Simulation summary

Within transition-state theory on optB88-vdW//r²SCAN+rVV10, the reaction [C5H7O2]* + Ru(PhEt)(Et-chd) → [C5H7O2]Ru(PhEt)* + Et-chd (Ru(PhEt)(Et-chd) = (1-ethyl-1,4-cyclohexadiene)(ethylbenzene)ruthenium) at a full inhibitor layer of acetylacetone (enol) (bound by Hacac → C5H7O2* + ½ H2; 2.5 per nm²) on bare Ru(0001) (1.57 nm² cell, gas at 10 Pa) (remark: not checked against measurements; from a constrained structure, not a true saddle; the constraint may raise the top; the true top may be higher; with estimated vibrations) is found to have a log10 of the net rate per site in s⁻¹ at 150 °C, for this reaction in the absence of competing ones of -16.4, a log10 of the net rate per site in s⁻¹ at 250 °C, for this reaction in the absence of competing ones of -13.3 and a log10 of the net rate per site in s⁻¹ at 350 °C, for this reaction in the absence of competing ones of -11.2.

Within rev-vdW-DF2, acac adsorbed on Si-terminated CoSi2(111) precovered with 4.0 Si per nm² (1.49 nm² cell, acac: acetylacetonate) (remark: the surface itself rearranges) is found to have an adsorbate net charge from Bader charge analysis of -0.93 e, a work-function difference between the surface with and without the adsorbate of -0.63 eV and a largest harmonic frequency of the adsorbed species of 3124 1/cm.

An O atom (bonded to 2 Ga and 1 Zn; 2.88 Å from the defect) at an O vacancy holding two H (charge 0; as two H on metals; the missing O was bonded to 1 In and 2 Ga; nearest metals Ga at 1.6 Å, In at 2.2 Å, Ga at 2.5 Å, Zn at 2.9 Å and Ga at 3.6 Å) in amorphous InGaZnO$_{4}$ with a low mass density of 5.53 g cm⁻³ was studied in LAK on r²SCAN geometries (remark: such values missed their lab check; a learned potential made the glass), where its ¹⁷O QCC (C_Q) equals 4.49 MHz.

O on Se's site next to interstitial H in 2H-WSe2 (space group P63/mmc) (2H polytype, at the measured lattice, charge -1, atom: W with 1 O at 2.21 Å and 5 Se at 2.52 to 2.57 Å, 2.2 Å from the defect) was studied in HSE06 ΔSCF on r²SCAN geometries (remark: such values missed their lab check, which had only other elements), where its W 4f core-level shift relative to the perfect crystal equals -0.40 eV.